DFT results

beta-Si3N4 (P63/m), Si on N's site, on the N site with 3 Si neighbours at a mean 1.74 Å, net spin 1 μB at charge 0 and 0 μB at charge -1, in a metastable form at charge 0 | r2SCAN + one-dimensional multiphonon theory with HSE06 coupling (remark: one charge is never the lowest (negative U); such values missed their lab check badly, and real capture can be far faster) | direct multiphonon capture cross-section at 300 K (electron capture at charge 0): 6.6e-23 cm²
diamond-cubic Ge (Fd-3m), Ag on Ge's site, net spin 1 μB at charge 0 and 2 μB at charge -1 | r2SCAN + one-dimensional multiphonon theory with HSE06 coupling (remark: the spin is unsure; the carrier changes its orbital on the way; depends on the cell's size; from an extrapolated curve; other routes probably dominate; such values missed their lab check badly, and real capture can be far faster) | direct multiphonon capture cross-section at 300 K (hole capture at charge -1): 4e-16 cm²
4H-CSi, Si-on-C antisite, C(k) site, total magnetization 1 μ_B (q = +1) and 0 μ_B (q = 0) | HISS + one-dimensional multiphonon theory with HSE06 coupling (remark: from an extrapolated curve; near or past the s-wave limit, so it only shows fast capture; such values missed their lab check badly, and real capture can be far faster) | direct multiphonon capture cross-section at 300 K (hole capture at charge 0): 3.9e-14 cm²
wurtzite GaN (P63mc), Mn on Ga's site next to a vacancy of Ga, net spin 4 μB at charge +1 and 5 μB at charge 0 | HISS + one-dimensional multiphonon theory with HSE06 coupling (remark: a lower electronic state was found; the spin is unsure; from an extrapolated curve; such values missed their lab check badly, and real capture can be far faster) | direct multiphonon capture cross-section at 300 K (hole capture at charge 0): 2.2e-14 cm²
m-HfO2, interstitial H atom paired with an interstitial H atom, net spin moment: 1 μB for charge +1, 0 μB for charge 0, metastable defect configuration for charge +1 | HISS + one-dimensional multiphonon theory with HSE06 coupling (remark: one charge is never the lowest (negative U); one vibration describes it poorly; the host also self-traps holes; other routes probably dominate; such values missed their lab check badly, and real capture can be far faster) | direct multiphonon capture cross-section at 300 K (hole capture at charge 0): 9.3e-18 cm²
GaInO4Zn (#10), Re replacing Ga, cation-ordered structure, total magnetic moment 1 μB for q = +3 and 2 μB for q = +2 | DD-r2SCAN + one-dimensional multiphonon theory with HSE06 coupling (remark: from an extrapolated curve; other routes probably dominate; the repulsion is overstated; such values missed their lab check badly, and real capture can be far faster) | direct multiphonon capture cross-section at 300 K (hole capture at charge +2): 3.5e-23 cm²
diamond cubic Si (#227), substitutional Ag atom paired with an interstitial H atom, spin-polarized, total moment 2 μB at charge state 0 and 1 μB at charge state -1 | r2SCAN + one-dimensional multiphonon theory with HSE06 coupling (remark: the spin is unsure; from an extrapolated curve; other routes probably dominate; such values missed their lab check badly, and real capture can be far faster) | direct multiphonon capture cross-section at 300 K (hole capture at charge -1): 8.1e-19 cm²
monoclinic O2Zr, S replacing O, O sublattice position coordinated by 3 Zr atoms, mean separation 2.09 Å, total spin magnetization 1 μB (charge state +5), 0 μB (charge state +4), metastable state of the +4 defect | DD-r2SCAN + one-dimensional multiphonon theory with HSE06 coupling (remark: it has rearranged away from the named sites; one charge is never the lowest (negative U); an unsure charge correction; the host also self-traps holes; the repulsion is overstated; such values missed their lab check badly, and real capture can be far faster) | direct multiphonon capture cross-section at 300 K (hole capture at charge +4): 1e-24 cm²
α-quartz O2Si, Hg replacing Si, net spin moment: 1 μB for charge -1, 0 μB for charge -2, metastable defect configuration for charge -1 | r2SCAN + one-dimensional multiphonon theory with HSE06 coupling (remark: from an extrapolated curve; other routes probably dominate; such values missed their lab check badly, and real capture can be far faster) | direct multiphonon capture cross-section at 300 K (hole capture at charge -2): 1.7e-22 cm²
beta-Ga2O3 (#12), oxygen divacancy, O sites: CN = 3 to Ga, d_avg = 1.87 Å, and CN = 3 to Ga, d_avg = 1.87 Å, M = 1 μB (q = +1), 0 μB (q = 0), metastable at q = +1 | HISS + one-dimensional multiphonon theory with HSE06 coupling (remark: one charge is never the lowest (negative U); other routes probably dominate; such values missed their lab check badly, and real capture can be far faster) | direct multiphonon capture cross-section at 300 K (electron capture at charge +1): 5.2e-16 cm²
HfO4Zr (#7), O monovacancy, O site, CN = 2 Hf + 1 Zr, ⟨d⟩ = 2.11 Å, M = 0 μB (q = +2) and 1 μB (q = +1) | HSE06 + one-dimensional multiphonon theory (remark: from an extrapolated curve; near or past the s-wave limit, so it only shows fast capture; such values missed their lab check badly, and real capture can be far faster) | direct multiphonon capture cross-section at 300 K (electron capture at charge +2): 1.5e-14 cm² | direct multiphonon capture cross-section at 150 K (electron capture at charge +2): 1.2e-14 cm² | direct multiphonon capture cross-section at 450 K (electron capture at charge +2): 1.9e-14 cm² | direct multiphonon capture coefficient at 300 K (electron capture at charge +2): 1.3e-07 cm³/s | activation energy of the capture cross-section near 300 K (electron capture at charge +2): 0.01 eV
alpha-Al2O3 (R-3c), P on Al's site, net spin 0 μB at charge +2 and 1 μB at charge +1 | r2SCAN + one-dimensional multiphonon theory with HSE06 coupling (remark: one charge is never the lowest (negative U); such values missed their lab check badly, and real capture can be far faster) | direct multiphonon capture cross-section at 300 K (hole capture at charge +1): 1.2e-23 cm²
sinoite (N2OSi2), O monovacancy, spin-polarized, total moment 0 μB at charge state +2 and 1 μB at charge state +1 | DD-r2SCAN + one-dimensional multiphonon theory with HSE06 coupling (remark: one charge is never the lowest (negative U); from an extrapolated curve; other routes probably dominate; such values missed their lab check badly, and real capture can be far faster) | direct multiphonon capture cross-section at 300 K (electron capture at charge +2): 2.6e-24 cm²
wurtzite AlN (P63mc), vacancy of N, net spin 0 μB at charge -1 and 1 μB at charge -2 | DD-r2SCAN + one-dimensional multiphonon theory with HSE06 coupling (remark: the spin is unsure; a lower electronic state was found; the carrier changes its orbital on the way; a real capture probably passes through an excited state; from an extrapolated curve; depends on where the coupling is taken; such values missed their lab check badly, and real capture can be far faster) | direct multiphonon capture cross-section at 300 K (electron capture at charge -1): 1.9e-19 cm²
bixbyite In2O3 (Ia-3), P on O's site, net spin 1 μB at charge +4 and 0 μB at charge +3 | HSE06 + one-dimensional multiphonon theory (remark: it has rearranged away from the named sites; one charge is never the lowest (negative U); one vibration describes it poorly; from an extrapolated curve; near or past the s-wave limit, so it only shows fast capture; such values missed their lab check badly, and real capture can be far faster) | direct multiphonon capture cross-section at 300 K (electron capture at charge +4): 2e-13 cm² | direct multiphonon capture cross-section at 150 K (electron capture at charge +4): 2.8e-13 cm² | direct multiphonon capture cross-section at 450 K (electron capture at charge +4): 2.1e-13 cm² | direct multiphonon capture coefficient at 300 K (electron capture at charge +4): 5.1e-06 cm³/s | activation energy of the capture cross-section near 300 K (electron capture at charge +4): 0.00 eV